First-principles data

At the r²SCAN level, Mg₅CrRh₆ [Immm] shows a net magnetic moment μ of 0.00 μB per atom.

According to r2SCAN+rVV10, Na₃YNp₂Se₆ [C2/m] has a net magnetic moment μ of 0.67 μB per atom.

At the r²SCAN level, Mn₂CoPt₉ [P4/mmm] shows a net magnetic moment μ of 1.05 μB per atom.

According to r²SCAN, Ag₂PO₄ [P-1] has a net magnetic moment μ of 0.00 μB per atom.

At the r2SCAN+rVV10 level, Sb₂F₁₃ [P-1] shows a net magnetic moment μ of 0.07 μB per atom.

According to r²SCAN, vanadium(III) sulfide [P2₁/c] has a net magnetic moment μ of 0.00 μB per atom.

According to r²SCAN, Ti₄NiBi₂ [I4/mcm] has a net magnetic moment μ of 0.00 μB per atom.

At the r2SCAN+U+rVV10 level, KNaWCl₆ [P-31c] shows a net magnetic moment μ of 0.22 μB per atom.

According to r2SCAN+U, Suzuki phase Na₆MnCl₈ has a net magnetic moment μ of 0.00 μB per atom.

At the r2SCAN+U level, Ni₃VSb₂(PO₄)₆ [R3] shows a net magnetic moment μ of 0.00 μB per atom.

According to r²SCAN, YTiCo4 [F-43m] has a net magnetic moment μ of 0.60 μB per atom.

According to r2SCAN+rVV10, NaSrPu₂Te₄ [P2/m] has a net magnetic moment μ of 1.38 μB per atom.

At the r2SCAN+U level, Ra₂Cu(OH)₆ [P2₁/c] shows a net magnetic moment μ of 0.07 μB per atom.

According to r²SCAN, NbFeNi₂ [P4/mmm] has a net magnetic moment μ of 0.23 μB per atom.

At the r²SCAN level, Y₂VRu₃ [P6₃/mmc] shows a net magnetic moment μ of 0.00 μB per atom.

At the r2SCAN+rVV10 level, Na₃BaEu₂BiSb₂ [Amm2] shows a net magnetic moment μ of 0.00 μB per atom.

According to r2SCAN+U, Cu3MgV4O14 [P1] has a net magnetic moment μ of 0.05 μB per atom.

At the r2SCAN+U level, CsIn₂PuI₆ [P1] shows a net magnetic moment μ of 0.50 μB per atom.

According to r2SCAN+U, Ca₃Ni₃PdO₈ [R-3m] has a net magnetic moment μ of 0.00 μB per atom.

According to r2SCAN+rVV10, Fr2MnSe2 [Ibam] has a net magnetic moment μ of 0.00 μB per atom.

According to r²SCAN, ScTiCu4Sn2 [P4/mmm] has a net magnetic moment μ of 0.00 μB per atom.

At the r2SCAN+rVV10 level, Rb3PbPu3S8 [R-3m] shows a net magnetic moment μ of 0.87 μB per atom.

According to r2SCAN+U+rVV10, Ni(NO3)2·4H2O [P-1] has a net magnetic moment μ of 0.10 μB per atom.

At the r²SCAN level, CaCoIr2Ga4 [R-3m] shows a net magnetic moment μ of 0.00 μB per atom.